DFT results

r2SCAN meta-GGA predicts that an O atom (bonded to 3 Ga; 1.81 Å from the defect) at interstitial H (charge +1; as a hydroxyl; nearest metals Ga at 2.4 Å, Ga at 2.5 Å, Ga at 2.8 Å, Ga at 3.0 Å and Ga at 3.1 Å) in amorphous-phase Ga₂O₃ (remark: such values missed their lab check; a learned potential made the glass; includes a lasting rearrangement of the glass) has a quadrupole coupling C_Q of ¹⁷O of -4.46 MHz and a field-gradient asymmetry η of 0.89.
RPBE predicts that diffusion of the pair of substitutional Sn and a vacancy on Si sites along the (131) twin boundary in C54 TiSi2 (axis convention a < b < c (shortest to longest)) (remark: not checked against measurements) has a migration barrier (along [10-1]) of 1.46 eV, a migration barrier (in the plane, perpendicular to [10-1]) of 1.89 eV, a migration barrier in the easiest direction minus the bulk's of 0.63 eV and a migration barrier in the easiest direction minus the bulk's, plus the segregation energy of -0.69 eV.
PBEsol on r2SCAN geometries predicts that Li diffusion by exchange with a vacancy in AlIr (Pm3̄m, #221) (occupying the Ir lattice site, associated with a missing Ir atom) (remark: the same calculation in r2SCAN missed its lab check; may not be converged with the cell's size; an upper bound) has an activation energy of diffusion at a fixed vacancy concentration of 4.73 eV.
r2SCAN on HSE06 geometries gives a Ni dopant on a Hf site in hafnon (HfSiO₄) (charge -2, spin 1, about C2v symmetry, nucleus: O with 1 Si at 1.61 Å, 1 Hf at 2.06 Å and 1 Ni at 2.13 Å, 2.13 Å from the atom with the most spin, mean of 2 alike) a quadrupole coupling eQVzz/h of ¹⁷O of -2.96 MHz and a net spin on the atom (in its Voronoi cell) of 0.049 electrons.
r2SCAN ΔSCF on r2SCAN+rVV10 geometries gives a Cl atom (bonded to 2 La of the surface) of reacted SiH2Cl2 (split into ClH2Si (on La and O) and Cl (on La)) on bare hexagonal La₂O₃(0001) surface (at a coverage of 0.83/nm²) (remark: not checked against measurements; other products may be lower; a little less sure, as it converged slowly) a core-level Cl 2p3/2 binding-energy shift (relative to Cl bonded to Si in gaseous SiH2Cl2) of -4.04 eV and a final-state (screening) part of the Cl 2p3/2 shift (relative to Cl bonded to Si in gaseous SiH2Cl2) of -1.74 eV.
LAK with a full core hole on r2SCAN geometries predicts that an O atom (neighbours Zn at 1.95 Å (which has 4 O), Zn at 2.00 Å (4 O), Zn at 2.02 Å (4 O), In at 2.13 Å (5 O)) in a-InZnO (In:Zn = 1:1) (defect-free, melt-quenched sample 7, broadened by 1 eV, energy scale aligned to the experimental peak of ZnO) (remark: not checked against measurements; a learned potential made the glass) has a peak cross-section of the O K-edge absorption (1st of 3 peaks) of 0.99 Mb, a peak cross-section of the O K-edge absorption (2nd of 3 peaks) of 0.77 Mb and a peak cross-section of the O K-edge absorption (3rd of 3 peaks) of 0.44 Mb.
RPBE//r2SCAN+rVV10 predicts that the etch step (*F)(*P)(*PF)2InF2 → the surface without it + InF3(g) (InF3 leaving; once the site has reacted with 3 F2) on clean (110) surface of InP (1.47 nm² surface cell) (remark: not checked against measurements; other bonds change too) has a reaction energy (to the separated products) of 1.10 eV and a desorption energy of the gaseous product of 1.12 eV.
harmonic transition-state theory on RPBE//rev-vdW-DF2 gives the reaction Rh(acac)(cod)* + O* → Rh(cod)* + CH3C(O)2CHC(CH3)O* on Rh(111) precovered with 5.1 O per nm² (1.57 nm² cell, acac: acetylacetonate, cod: 1,5-cyclooctadiene) (remark: the barrier may be far too high, as the path may not begin at the reactant's lowest pose; the barrier may be too low, as DFT didn't follow the whole path; DFT didn't follow the whole path; may be too fast, as any rise to the separated fragments isn't counted) a log10 of the forward rate constant in s⁻¹ (200 °C, per site at unit coverages) of -2.2, a log10 of the forward rate constant in s⁻¹ (300 °C, per site at unit coverages) of 0.4 and a log10 of the forward rate constant in s⁻¹ (400 °C, per site at unit coverages) of 2.3.
B3LYP-D4/C-PCM gives the first transition state in the aqueous cleavage of the Ti-O bond of Ti(OH)3-OSi(OH)3 (a cluster model of a silicate of Ti) by H2O2 (keeping its O-O bond) (3 further explicit waters, etchant at 1 mol/L, a path on which the metal first binds the new group; at this point: Ti-O forms) a Ti-O distance (bond to the leaving group) of 1.813 Å and a magnitude of the imaginary frequency of 57 cm-1.
RPBE on rescaled r2SCAN geometries predicts that a free-standing 0.64 nm diameter [100] nanowire of Ni₂Si (Pnma, #62) (15 atoms per unit cell, composition Ni₁₀Si₅) (remark: partly reconstructed from the ideal cut; functionals differ widely on its moments) has a largest atomic magnetic moment of 0.23 μB, a lowest atomic magnetic moment (negative if opposed to the largest) of 0.00 μB and a net sum of the atomic magnetic moments (per 15-atom cell) of 0.47 μB.
r2SCAN+rVV10 gives Fe_Zr in free-standing monolayer 1T-ZrSe₂ (remark: such values missed their lab check) a transition level above valence band (-1/-2) of 1.05 eV, a transition level below conduction band (-1/-2) of -0.21 eV and a transition level relative to the vacuum level (-1/-2) of -4.94 eV.
HSE06 ΔSCF on r2SCAN+rVV10 geometries predicts that an N atom (bonded to 2 C and Hf; one of 2 alike) of intact adsorbed Hf(NMe2)4 on p(2×2) asymmetric-dimer phase of clean Si₀.₅Ge₀.₅(100) (at a coverage of 0.82/nm²) (remark: not checked against measurements; one random arrangement of the alloy; a bond of the surface opens) has a core-level N 1s binding-energy shift (relative to N bonded to 2 C and Hf in gaseous Hf(NMe2)4) of -0.06 eV.